At the r2SCAN level, substitutional W on the Al site at the NiAl(110)/Ru(0001) coincidence interface (0.93 nm² of interface per solute atom, supercell with 8:15 surface cells, rotation angle 30°, in-plane strains in Ru of -0.2% and -2.2%) (remark: not checked against measurements; an idealized interface, with no sites tried inside the Ru; the conductor would break within itself first) shows a free-surface segregation energy from a substitutional site in bulk NiAl (negative if bound) (solute on the Ru fracture surface) of 1.85 eV.
At the r2SCAN level, Cu substituting for Al at the coincidence interface of NiAl(110) with bcc Ta(110) (0.70 nm² of interface per solute atom, supercell with 2:3 surface cells, rotation angle 0°, in-plane strains in Ta of 0.1% and 0.1%) (remark: not checked against measurements; an idealized interface, with no sites tried inside the Ta; the conductor would break within itself first) shows a free-surface segregation energy from a substitutional site in bulk NiAl (negative if bound) (solute on the Ta fracture surface) of 1.43 eV.
At the r2SCAN level, substitutional Cu_Al at the coincidence boundary between NiAl (110) and N-terminated wz-AlN (0001̄) (solute coverage 1 atom per 0.93 nm², 8:11 coincidence cell, 12.4° rotation, AlN strained 3.7% and -2.7%) (remark: not checked against measurements; an idealized interface, with no sites tried inside the AlN; the conductor would break within itself first) shows a free-surface segregation energy from a substitutional site in bulk NiAl (negative if bound) (solute on the NiAl fracture surface) of -0.40 eV.